monoclinic MnSbS2Br [C2/m, #12], chromium replacing manganese (next to 4 Br and 2 S), 16.7% Cr substitution / hybrid DFT (HSE06) (remark: doubtful) / computed widest gap near the Fermi level: 1.354 eV
hexagonal WO3 [P63cm, #185] / MS-PBEl / computed widest gap near the Fermi level: 2.182 eV / computed gap between filled and empty levels: 2.182 eV; vs measured: WO3 (phase not stated): band gap 2.7 eV (indirect, approximate)